Calculated properties

Within r2SCAN+rVV10, the band of the Si-H stretch of SiH bonded to Ge and two Si (one mode per cell) at the reacting site before the step Si2H6(g) → Si2H5* + H* (at two bonded surface atoms (bare Ge and bare Ge)) on Si(110) surface with all other sites capped by H (1.3 nm² cell) is found to have an avg. bond length (stretching bonds) of 1.497 Å and a longitudinal interatomic force constant (Cartesian IFC) of the bond of 15.6 eV/Å².

The band of the antisymmetric C-H stretch of CH3 bonded to Si (6 modes per cell) at the reacting site after the step N-H* + SiMe3(NMe2) → N-SiMe3* + HNMe2 on α-cristobalite SiO2(101) with 4.9 NH2 per nm² (1.6 nm² cell) was studied in DFT-PBEsol (remark: one of several forms of this termination; the product may have lower forms), where its avg. bond length (stretching bonds) equals 1.104 Å.